Simulation summary

clean Co(0001), reaction Co(CO)3(NO) → O* + C3CoNO3*, 0.84 nm² slab cell, gas phase at 10 Pa
functional: transition-state theory on rev-vdW-DF2//r2SCAN+rVV10
remark: this method missed its lab check on sticking probabilities; with estimated vibrations
E_a(from adsorbed state, 250 °C) in the Arrhenius rate law: 0.56 eV
log10 of the rate constant from the adsorbed state in s⁻¹ at 250 °C: 7.4
log k_b (base 10, backward reaction, s⁻¹) at 250 °C: -10.0
log10 of the reaction probability per surface collision at 250 °C: 0.0

amorphous Si3N4 surface with 4.3 F atoms and 4.3 NH groups per nm², reaction N-H* + Hf(NEtMe)4 → N-Hf(NEtMe)3* + HNEtMe (Hf(NEtMe)4 = tetrakis(ethylmethylamido)hafnium), 1.16 nm² slab cell, gas phase at 10 Pa
functional: transition-state theory on rev-vdW-DF2//r2SCAN+rVV10
remark: this method missed its lab check on sticking probabilities; crowded by its periodic images; its edge-sharing tetrahedra may be unusually reactive; one patch of a glass that a learned potential made; the slab has a lower form; with estimated vibrations
E_a(from adsorbed state, 250 °C) in the Arrhenius rate law: 0.47 eV
log10 of the rate constant from the adsorbed state in s⁻¹ at 250 °C: 9.0
log k_b (base 10, backward reaction, s⁻¹) at 250 °C: 4.6
log10 of the reaction probability per surface collision at 250 °C: -3.6

clean Mo(110), MoCl5 adsorbed on a full inhibitor layer of (dimethylamino)dimethyl(3,3,3-trifluoropropyl)silane (bound by SiMe2(C2H4CF3)(NMe2) → SiC7H15NF3* + ½ H2; 2.0 per nm²), less one molecule per cell,, in-plane cell area 1.54 nm²
functional: transition-state theory on r2SCAN+rVV10
remark: not checked against measurements; with estimated vibrations
activation energy for molecular desorption from the Arrhenius equation at 400 °C: 6.74 eV
log10 of the attempt frequency for molecular desorption in s⁻¹ at 400 °C: 18.1
log10(k_des/s⁻¹) for molecular desorption at 250 °C: -46.9
log10(k_des/s⁻¹) for molecular desorption at 400 °C: -32.4
log10(k_des/s⁻¹) for molecular desorption at 550 °C: -23.2

bare W(110), reaction Hf(NMe2)4 → C8H23HfN4* + H* (by C-H scission; Hf(NMe2)4 = tetrakis(dimethylamido)hafnium) at a full inhibitor layer of imidazole (bound by imidazole → C3H3N2* + ½ H2; 6.1 per nm²), 1.48 nm² cell
functional: optB88-vdW//r2SCAN+rVV10
remark: not checked against measurements; from a constrained structure, not a true saddle; the inhibitors move aside, over an unknown barrier
E_TS relative to the separated reactants: 2.39 eV
energy barrier with respect to the adsorbed state: 3.25 eV
TS energy on the inhibited surface relative to that on the uninhibited surface, each at its best site: 5.31 eV

clean C54-TiSi2(001) surface, reaction Hf(NMe2)4 → C8H23HfN4* + H* (by C-H scission; Hf(NMe2)4 = tetrakis(dimethylamido)hafnium) at a full inhibitor layer of butylphosphonic acid (bound by BuPO3H2 → PC4H10O3* + H*; 3.8 per nm²), 1.57 nm² slab cell, gas phase at 10 Pa
functional: transition-state theory on r2SCAN+rVV10
remark: not checked against measurements; an unconfirmed saddle; assumes that the H is carried off; the slab has a lower form; with estimated vibrations
log10(r_net / s⁻¹) per site at 150 °C, competing reactions neglected: -13.6
log10(r_net / s⁻¹) per site at 250 °C, competing reactions neglected: -12.4
log10(r_net / s⁻¹) per site at 350 °C, competing reactions neglected: -11.5

amorphous HfO2 with 6.7 OH per nm², reaction [C2H3O2]* + HfCp(OMe)3 → OMe* + [C2H3O2]Hf(C5H5)(OMe)2* (HfCp(OMe)3 = (cyclopentadienyl)trimethoxohafnium) at a full inhibitor layer of acetic acid (bound by AcOH + OH* → C2H3O2* + H2O; 6.7 per nm²), less one molecule per cell,, 1.19 nm² cell, gas at 10 Pa
functional: transition-state theory on rev-vdW-DF2//r2SCAN+rVV10
remark: not checked against measurements; a higher saddle may lie on the way; an unconfirmed saddle; one patch of a glass that a learned potential made; with estimated vibrations
log10 of the rate constant from the adsorbed state in s⁻¹ at 250 °C: -4.7

amorphous SiO2 with 4.1 OH per nm², (1,3-cyclohexadiene)(methylcyclopentadienyl)iridium adsorbed, 1.45 nm² cell, gas at 10 Pa
functional: transition-state theory on rev-vdW-DF2//r2SCAN+rVV10
remark: not checked against measurements; one patch of a glass that a learned potential made; the slab has a lower form
log10(equilibrium coverage) of the molecularly adsorbed species at 250 °C, as a fraction of sites and with reactions neglected: -5.3

clean Cu(111), reaction Rh(acac)3 → Rh(acac)2* + acac* (Rh(acac)3 = tris(acetylacetonato)rhodium), in-plane cell area 1.48 nm²
functional: rev-vdW-DF2//r2SCAN+rVV10
remark: r2SCAN+rVV10 missed its lab check on barriers; a lower, reacted state exists
energy barrier with respect to the adsorbed state: 0.98 eV

a-WO3 with 4.1 OH/nm² (W native oxide model), reaction O-[C5H13O2Si]* + HfCl4 → O-HfCl3* + [C5H13O2Si]Cl at a full inhibitor layer of trimethoxy(propyl)silane (bound by Si(nPr)(OMe)3 + H* → SiC5H13O2* + CH4O; 2.0 per nm²), less one molecule per cell,, in-plane cell area 1.46 nm²
functional: HSE06-D3(BJ)//r2SCAN+rVV10
remark: not checked against measurements; a higher saddle may lie on the way; an unconfirmed saddle; one patch of a glass that a learned potential made
E_TS relative to the separated reactants: 0.83 eV
energy barrier with respect to the adsorbed state: 2.45 eV

amorphous Al2O3 with 7.2 F per nm², reaction F* + Hf(NEtMe)4 → NEtMe* + HfF(NEtMe)3 (Hf(NEtMe)4 = tetrakis(ethylmethylamido)hafnium), 2.22 nm² cell, gas at 10 Pa
functional: transition-state theory on optB88-vdW//r2SCAN+rVV10
remark: r2SCAN+rVV10 missed its lab check on sticking probabilities; a lower path may exist; includes a rearrangement of the surface; one patch of a glass that a learned potential made; the saddle may be that of another motion; the slab has a lower form; with estimated vibrations
log10 of the rate constant from the adsorbed state in s⁻¹ at 250 °C: -12.6

bare cubic TaN(100), distorted, reaction MoCl5 → MoCl4* + Cl* at a full inhibitor layer of (dimethylamino)trimethylsilane (bound by SiMe3(NMe2) → SiC5H14N* + ½ H2; 1.9 per nm²), less one molecule per cell,, 1.54 nm² cell
functional: r2SCAN+rVV10
remark: its electronic state is in doubt; the ideal slab's distortion is peculiar to this cell
Bader net atomic charge of the reacting Ta at the saddle point: 1.95 e
Bader net atomic charge of the reacting N at the saddle point: -1.77 e
Bader net atomic charge of the reacting Mo at the saddle point: 1.15 e
Bader net atomic charge of the reacting Cl at the saddle point: -0.64 e

bare Ru(0001), reaction Ru(tmm)(CO)3 → C7H5O3Ru* + H* (by C-H scission; Ru(tmm)(CO)3 = tricarbonyl(trimethylenemethane)ruthenium) at a full inhibitor layer of (3-aminopropyl)triethoxysilane (bound by APTES → SiC9H22NO3* + ½ H2; 1.3 per nm²), 1.57 nm² cell, gas at 10 Pa
functional: transition-state theory on rev-vdW-DF2//r2SCAN+rVV10
remark: not checked against measurements; with estimated vibrations
E_a(from adsorbed state, 250 °C) in the Arrhenius rate law: 0.42 eV
log10 of the rate constant from the adsorbed state in s⁻¹ at 250 °C: 8.4
log k_b (base 10, backward reaction, s⁻¹) at 250 °C: 6.1
log10 of the reaction probability per surface collision at 250 °C: -5.7

clean Rh(111), reaction MoCl5 → MoCl4* + Cl* at a full inhibitor layer of butanethiol (bound by BuSH → C4H9S* + ½ H2; 7.0 per nm²), less one molecule per cell,, 0.99 nm² slab cell, gas phase at 10 Pa
functional: transition-state theory on r2SCAN+rVV10
remark: not checked against measurements; an inhibitor lifts off the surface, over an unknown barrier; each molecule is taken to wait as the bound ion; from a constrained structure, not a true saddle; includes a rearrangement of the surface; r2SCAN+rVV10's magnetism here may be an artefact; the adsorbed precursor is ionized, so this holds only at about one per cell; the inhibitors move aside, over an unknown barrier; the reference layer relaxed to a lower form; the top may be a constrained point on the way into the layer; with estimated vibrations
log10(r_net / s⁻¹) per site at 250 °C, competing reactions neglected: -18.5
log10(r_net / s⁻¹) per site at 400 °C, competing reactions neglected: -14.5
log10(r_net / s⁻¹) per site at 550 °C, competing reactions neglected: -12.0

bare TiN(100), reaction [C6H5S]* + MoCl5 → Cl* + [C6H5S]MoCl4* at a full inhibitor layer of benzenethiol (bound by PhSH → C6H5S* + ½ H2; 2.8 per nm²), 1.78 nm² cell
functional: optB88-vdW//r2SCAN+rVV10
remark: not checked against measurements
reaction energy between isolated reactants and isolated products: 0.35 eV

4H-SiC(0001) slab with every top-layer silicon atom terminated by one hydrogen atom, reaction Si-H* + Hf(MeCp)2Me(OMe) → Si-OMe* + HfH(MeCp)2Me (Hf(MeCp)2Me(OMe) = methoxo(methyl)bis(methylcyclopentadienyl)hafnium), in-plane cell area 0.98 nm²
functional: rev-vdW-DF2//r2SCAN+rVV10
remark: r2SCAN+rVV10 missed its lab check on barriers; a lower path may exist; on the hexagonally stacked one of this polytype's two terraces
energy barrier with respect to the adsorbed state: 2.58 eV
E_TS relative to the separated reactants: 1.98 eV

Si0.5Ge0.5(100) whose mixed Si-Ge dimers bear OH on Si and H on Ge, on alternating sides of the row, HfCl4 adsorbed on a full inhibitor layer of (dimethylamino)trimethylsilane (bound by SiMe3(NMe2) + H* → SiC3H9* + C2H7N; 3.3 per nm²), less one molecule per cell,, in-plane cell area 1.22 nm²
functional: r2SCAN+rVV10
remark: one random arrangement of the alloy
d(Hf_ads–O_surf), shortest: 2.26 Å
vertical distance of the precursor's Hf above the undisturbed layer's highest heavy atom: -0.8 Å

bare NiSi(010) slab cut from the Pnma cell with b as its shortest edge, bis(ethylcyclopentadienyl)ruthenium adsorbed on a full inhibitor layer of (dimethylamino)trimethylsilane (bound by SiMe3(NMe2) → SiC5H14N* + ½ H2; 0.9 per nm²), in-plane cell area 1.13 nm²
functional: transition-state theory on optB88-vdW//r2SCAN+rVV10
remark: not checked against measurements; the slab has a lower form; with estimated vibrations
activation energy for molecular desorption from the Arrhenius equation at 250 °C: 1.32 eV
log10(k_des/s⁻¹) for molecular desorption at 150 °C: 2.5
log10(k_des/s⁻¹) for molecular desorption at 250 °C: 5.6
log10(k_des/s⁻¹) for molecular desorption at 350 °C: 7.6

amorphous MoO3 with 4.1 OH per nm² (a model of molybdenum's native oxide), reaction Ru(EtCp)2 → C14H17Ru* + H* (by C-H scission; Ru(EtCp)2 = bis(ethylcyclopentadienyl)ruthenium) at a full inhibitor layer of aniline (bound by aniline + OH* → C6H6N* + H2O; 2.7 per nm²), less one molecule per cell,, 1.46 nm² cell, gas at 10 Pa
functional: transition-state theory on r2SCAN+rVV10
remark: not checked against measurements; a structure isn't fully relaxed; from a constrained structure, not a true saddle; one patch of a glass that a learned potential made; the product can fall back, so it assumes a further step that takes 1 s; with estimated vibrations
log10(r_net / s⁻¹) per site at 150 °C, competing reactions neglected: -11.0
log10(r_net / s⁻¹) per site at 250 °C, competing reactions neglected: -11.6
log10(r_net / s⁻¹) per site at 350 °C, competing reactions neglected: -11.9

Cu2O(100) with 5.6 bridging OH per nm² (a model of copper's native oxide), carrying the product of O-H* + Ru(dmpd)2 → O-Ru(dmpd)* + Hdmpd, reaction Ru(dmpd)* + H2 → RuH* + Hdmpd, 1.43 nm² cell, gas at 10 Pa
functional: transition-state theory on optB88-vdW//r2SCAN+rVV10
remark: not checked against measurements; the precursor's own reaction is doubtful; the reference surface relaxed to a lower form
−k_B d ln k_des/d(1/T) of the gaseous product at 250 °C: 2.57 eV
decadic logarithm of the rate constant for release of the gaseous product from the surface in s⁻¹ at 250 °C: -4.1

(0001)-oriented wurtzite ZnO with a hydroxyl-terminated surface carrying 5.6 bridged OH groups/nm², reaction [C4H9S]* + MoO2Cl2 → Cl* + [C4H9S]MoO2Cl at a full inhibitor layer of butanethiol (bound by BuSH + OH* → C4H9S* + H2O; 5.5 per nm²), less one molecule per cell,, in-plane cell area 1.44 nm²
functional: optB88-vdW//r2SCAN+rVV10
remark: not checked against measurements; from a constrained structure, not a true saddle; the polar slab has an unscreened field; the top may be a constrained point on the way into the layer
E_TS relative to the separated reactants: 0.27 eV

GaN(0001) with every outermost Ga atom capped, 75% by OH and 25% by H2O, MoF6 adsorbed, in-plane cell area 1.05 nm²
functional: optB88-vdW//r2SCAN+rVV10
remark: not checked against measurements; includes a surface proton's move; the polar slab has an unscreened field; the slab has a lower form
molecular adsorption energy (negative if bound): -1.49 eV

(110) face of silicon in which every outermost atom carries one hydrogen atom, reaction Si3H8 → SiH(SiH3)2* + H* (opening one of the surface's Si-Si bonds), in-plane cell area 1.25 nm²
functional: HSE06-D3(BJ)//r2SCAN+rVV10
remark: r2SCAN+rVV10 missed its lab check on barriers
energy barrier with respect to the adsorbed state: 2.48 eV
E_TS relative to the separated reactants: 1.98 eV

bare Mo(110) versus 4H-SiC(0001), with one OH on each top Si atom, initial uptake of bis(ethylbenzene)molybdenum with no inhibitor, precursor partial pressure 10 Pa
functional: transition-state theory on r2SCAN+rVV10 (no better than guessing on published processes)
remark: this method missed its lab check on sticking probabilities; first steps on ideal surfaces, not a film's selectivity; this approach missed its lab check on selectivity; uptake on Mo(110) may be too high; uptake on hydroxylated SiC is rough
lg of the uptake rate on Mo(110) relative to that on hydroxylated SiC, at 150 °C: 23.1
lg of the uptake rate on Mo(110) relative to that on hydroxylated SiC, at 250 °C: 19.6
lg of the uptake rate on Mo(110) relative to that on hydroxylated SiC, at 350 °C: 17.2

clean Pt(111), reaction Hf(NMe2)4 → C8H23HfN4* + H* (by C-H scission; Hf(NMe2)4 = tetrakis(dimethylamido)hafnium) at a full inhibitor layer of butylphosphonic acid (bound by BuPO3H2 → PC4H10O3* + ½ H2; 4.8 per nm²), in-plane cell area 1.67 nm²
functional: r2SCAN+rVV10
remark: not checked against measurements; from a constrained structure, not a true saddle; its electronic state is in doubt; other bonds change too
E_TS relative to the separated reactants: 4.83 eV
energy barrier with respect to the adsorbed state: 6.02 eV
TS energy on the inhibited surface relative to that on the uninhibited surface, each at its best site: 8.35 eV